DFT results

At the HSE06 + one-dimensional multiphonon theory level, the Nb–H complex (Nb(Hf)–H(i)) in m-HfO2 (μ_tot(q = -1) = 1 μB, μ_tot(q = -2) = 2 μB, q = -1 in a metastable atomic configuration) (remark: the pair isn't bound at some charges; such values missed their lab check badly, and real capture can be far faster) shows a direct multiphonon capture cross-section at 300 K (electron capture at charge -1) of 5.1e-17 cm², a direct multiphonon capture cross-section at 150 K (electron capture at charge -1) of 1.4e-17 cm², a direct multiphonon capture cross-section at 450 K (electron capture at charge -1) of 8.2e-17 cm², a direct multiphonon capture coefficient at 300 K (electron capture at charge -1) of 4.7e-10 cm³/s and an activation energy of the capture cross-section near 300 K (electron capture at charge -1) of 0.04 eV. At the DD-r²SCAN + one-dimensional multiphonon theory with HSE06 coupling level, Hf on In's site next to W on In's site in InGaZnO4 (space group P2/m) (with its cations ordered, on the In site with 6 O neighbours at a mean 2.19 Å and the In site with 6 O neighbours at a mean 2.19 Å, net spin 1 μB at charge +3 and 2 μB at charge +2, in a metastable form at charge +3) (remark: the pair isn't bound at some charges; from an extrapolated curve; other routes probably dominate; such values missed their lab check badly, and real capture can be far faster) shows a direct multiphonon capture cross-section at 300 K (electron capture at charge +3) of 8e-16 cm². At the DD-r²SCAN + one-dimensional multiphonon theory with HSE06 coupling level, the Al–vacancy complex (Al(Ga)–V(O)) in beta-Ga2O3 (Ga site with 6 O neighbours at a mean 2.00 Å and O site with 3 Ga neighbours at a mean 1.87 Å, magnetic moment 1 μ_B at q = +1 and 0 μ_B at q = 0, metastable configuration at q = +1) (remark: one charge is never the lowest (negative U); the pair isn't bound at some charges; the host also self-traps holes; such values missed their lab check badly, and real capture can be far faster) shows a direct multiphonon capture cross-section at 300 K (hole capture at charge 0) of 4.1e-20 cm². At the r²SCAN + one-dimensional multiphonon theory with HSE06 coupling level, Bi on La's site in hexagonal La2O3 (space group P-3m1) (net spin 0 μB at charge +2 and 1 μB at charge +1) (remark: one charge is never the lowest (negative U); one vibration describes it poorly; the host also self-traps holes; from an extrapolated curve; such values missed their lab check badly, and real capture can be far faster) shows a direct multiphonon capture cross-section at 300 K (hole capture at charge +1) of 1.6e-18 cm². At the HSE06 + one-dimensional multiphonon theory level, a Cu-for-Al substitution (Cu(Al)) in rhombohedral perovskite LaAlO3 (total magnetization (μB): 2 for q = 0, 1 for q = -1) (remark: other routes probably dominate; such values missed their lab check badly, and real capture can be far faster) shows a direct multiphonon capture cross-section at 300 K (hole capture at charge -1) of 2.6e-17 cm², a direct multiphonon capture cross-section at 150 K (hole capture at charge -1) of 2e-17 cm², a direct multiphonon capture cross-section at 450 K (hole capture at charge -1) of 4.6e-17 cm², a direct multiphonon capture coefficient at 300 K (hole capture at charge -1) of 1.9e-10 cm³/s and an activation energy of the capture cross-section near 300 K (hole capture at charge -1) of 0.03 eV. At the HISS + one-dimensional multiphonon theory with HSE06 coupling level, As on Zr's site in monoclinic ZrO2 (space group P21/c) (net spin 0 μB at charge +1 and 1 μB at charge 0) (remark: one charge is never the lowest (negative U); one vibration describes it poorly; the carrier changes its orbital on the way; the host also self-traps holes; depends on where the coupling is taken; such values missed their lab check badly, and real capture can be far faster) shows a direct multiphonon capture cross-section at 300 K (hole capture at charge 0) of 2.8e-19 cm². According to DD-r²SCAN + one-dimensional multiphonon theory with HSE06 coupling, the Pt–Si complex (Pt(Si)–Si(i)) in diamond cubic Si (space group Fd-3m) (total magnetization (μB): 1 for q = +1, 0 for q = 0) (remark: it has rearranged away from the named sites; from an extrapolated curve; near or past the s-wave limit, so it only shows fast capture; such values missed their lab check badly, and real capture can be far faster) has a direct multiphonon capture cross-section at 300 K (hole capture at charge 0) of 4e-14 cm². At the HISS + one-dimensional multiphonon theory with HSE06 coupling level, a Mo-for-In substitution (Mo(In)) in ZB InP (total magnetization (μB): 2 for q = +1, 1 for q = 0) (remark: other routes probably dominate; such values missed their lab check badly, and real capture can be far faster) shows a direct multiphonon capture cross-section at 300 K (electron capture at charge +1) of 4.8e-24 cm². At the r²SCAN + one-dimensional multiphonon theory with HSE06 coupling level, the Sn–H complex (Sn(C)–H(i)) in C (space group Fd-3m) (total magnetization (μB): 1 for q = 0, 0 for q = -1) (remark: the pair isn't bound at some charges; from an extrapolated curve; other routes probably dominate; such values missed their lab check badly, and real capture can be far faster) shows a direct multiphonon capture cross-section at 300 K (electron capture at charge 0) of 1.9e-19 cm². According to HISS + one-dimensional multiphonon theory with HSE06 coupling, an Ag-for-Ga substitution (Ag(Ga)) in zinc-blende GaP (total magnetization (μB): 3 for q = +1, 2 for q = 0) (remark: the spin is unsure; such values missed their lab check badly, and real capture can be far faster) has a direct multiphonon capture cross-section at 300 K (hole capture at charge 0) of 2.1e-14 cm². According to HSE06 + one-dimensional multiphonon theory, an Ir-for-Ti substitution (Ir(Ti)) in tetragonal SrTiO3 (space group I4/mcm) (total magnetization (μB): 3 for q = +2, 2 for q = +1) (remark: the carrier changes its orbital on the way; depends on the cell's size; may include a distortion of the host itself; depends on where the coupling is taken; such values missed their lab check badly, and real capture can be far faster) has a direct multiphonon capture cross-section at 300 K (hole capture at charge +1) of 2.1e-17 cm², a direct multiphonon capture cross-section at 150 K (hole capture at charge +1) of 1.8e-17 cm², a direct multiphonon capture cross-section at 450 K (hole capture at charge +1) of 2.4e-17 cm², a direct multiphonon capture coefficient at 300 K (hole capture at charge +1) of 1.4e-10 cm³/s and an activation energy of the capture cross-section near 300 K (hole capture at charge +1) of 0.01 eV. According to DD-r²SCAN + one-dimensional multiphonon theory with HSE06 coupling, the Fe–vacancy complex (Fe(Ga)–V(Ga)) in hexagonal GaN (total magnetization (μB): 2 for q = 0, 3 for q = -1) (remark: the spin is unsure; may be a broken-symmetry spin state; the carrier changes its orbital on the way; from an extrapolated curve; other routes probably dominate; such values missed their lab check badly, and real capture can be far faster) has a direct multiphonon capture cross-section at 300 K (electron capture at charge 0) of 1.4e-24 cm². At the r²SCAN + one-dimensional multiphonon theory with HSE06 coupling level, an Au-for-Si substitution (Au(Si)) in zinc-blende SiC (total magnetization (μB): 2 for q = +1, 3 for q = 0) (remark: other routes probably dominate; such values missed their lab check badly, and real capture can be far faster) shows a direct multiphonon capture cross-section at 300 K (electron capture at charge +1) of 5.7e-21 cm². According to HISS + one-dimensional multiphonon theory with HSE06 coupling, the C–N complex (C(Ge)–N(Ge)) in diamond-cubic Ge (total magnetization (μB): 1 for q = 0, 0 for q = -1) (remark: other routes probably dominate; such values missed their lab check badly, and real capture can be far faster) has a direct multiphonon capture cross-section at 300 K (electron capture at charge 0) of 1.6e-16 cm². At the DD-r²SCAN + one-dimensional multiphonon theory with HSE06 coupling level, interstitial Ta (Ta(i)) in zinc-blende GaAs (total magnetization (μB): 3 for q = +2, 2 for q = +1) (remark: from an extrapolated curve; other routes probably dominate; such values missed their lab check badly, and real capture can be far faster) shows a direct multiphonon capture cross-section at 300 K (electron capture at charge +2) of 2.7e-16 cm². At the DD-r²SCAN + one-dimensional multiphonon theory with HSE06 coupling level, C on Si's site next to F on O's site in α-quartz SiO2 (space group P3221) (net spin 1 μB at charge 0 and 0 μB at charge -1, in a metastable form at charge -1) (remark: it has rearranged away from the named sites; such values missed their lab check badly, and real capture can be far faster) shows a direct multiphonon capture cross-section at 300 K (electron capture at charge 0) of 6.3e-14 cm². At the DD-r²SCAN + one-dimensional multiphonon theory with HSE06 coupling level, interstitial N (N(i)) in bixbyite In2O3 (total magnetization (μB): 2 for q = +1, 1 for q = 0) (remark: the host also self-traps holes; such values missed their lab check badly, and real capture can be far faster) shows a direct multiphonon capture cross-section at 300 K (hole capture at charge 0) of 3.8e-22 cm². According to HISS + one-dimensional multiphonon theory with HSE06 coupling, the Si–H complex (Si(Al)–H(i)) in α-Al2O3 (space group R-3c) (total magnetization (μB): 0 for q = 0, 1 for q = -1) (remark: from an extrapolated curve; such values missed their lab check badly, and real capture can be far faster) has a direct multiphonon capture cross-section at 300 K (electron capture at charge 0) of 4.9e-14 cm². At the HISS + one-dimensional multiphonon theory with HSE06 coupling level, the Ga–vacancy complex (Ga(Zn)–V(Zn)) in wurtzite ZnO (total magnetization (μB): 1 for q = 0, 0 for q = -1) (remark: from an extrapolated curve; near or past the s-wave limit, so it only shows fast capture; depends on where the coupling is taken; such values missed their lab check badly, and real capture can be far faster) shows a direct multiphonon capture cross-section at 300 K (hole capture at charge -1) of 2.9e-13 cm². At the DD-r²SCAN + one-dimensional multiphonon theory with HSE06 coupling level, a Ti vacancy (V(Ti)) in rutile TiO2 (total magnetization (μB): 2 for q = 0, 1 for q = -1) (remark: one charge is never the lowest (negative U); one vibration describes it poorly; depends on the cell's size; from an extrapolated curve; other routes probably dominate; such values missed their lab check badly, and real capture can be far faster) shows a direct multiphonon capture cross-section at 300 K (electron capture at charge 0) of 1.5e-18 cm². According to r²SCAN + one-dimensional multiphonon theory with HSE06 coupling, interstitial H (H(i)) in zinc-blende CdTe (space group F-43m) (total magnetization (μB): 1 for q = 0, 0 for q = -1) (remark: one charge is never the lowest (negative U); one vibration describes it poorly; such values missed their lab check badly, and real capture can be far faster) has a direct multiphonon capture cross-section at 300 K (electron capture at charge 0) of 3.6e-24 cm². At the DD-r²SCAN + one-dimensional multiphonon theory with HSE06 coupling level, a Zr-for-Y substitution (Zr(Y)) in bixbyite Y2O3 (Y site with 6 O ligands, mean bond length 2.28 Å, net spin moment 1 μB when the charge is 0 and 0 μB when it is -1, metastable geometry at charge 0) (remark: such values missed their lab check badly, and real capture can be far faster) shows a direct multiphonon capture cross-section at 300 K (electron capture at charge 0) of 2.8e-14 cm². At the HSE06 + one-dimensional multiphonon theory level, the P–O complex (P(Si)–O(i)) in β-Si3N4 (μ_tot(q = -2) = 1 μB, μ_tot(q = -3) = 0 μB, q = -2 in a metastable atomic configuration) (remark: it has rearranged away from the named sites; one charge is never the lowest (negative U); the repulsion is overstated; such values missed their lab check badly, and real capture can be far faster) shows a direct multiphonon capture cross-section at 300 K (electron capture at charge -2) of 3.4e-22 cm², a direct multiphonon capture cross-section at 150 K (electron capture at charge -2) of 5.2e-24 cm², a direct multiphonon capture cross-section at 450 K (electron capture at charge -2) of 3.8e-21 cm², a direct multiphonon capture coefficient at 300 K (electron capture at charge -2) of 4.6e-15 cm³/s and an activation energy of the capture cross-section near 300 K (electron capture at charge -2) of 0.16 eV. According to DD-r²SCAN + one-dimensional multiphonon theory with HSE06 coupling, a Ge-for-Hf substitution (Ge(Hf)) in HfZrO4 (space group Pc) (total magnetization (μB): 1 for q = -1, 0 for q = -2) (remark: one charge is never the lowest (negative U); such values missed their lab check badly, and real capture can be far faster) has a direct multiphonon capture cross-section at 300 K (electron capture at charge -1) of 1.8e-19 cm².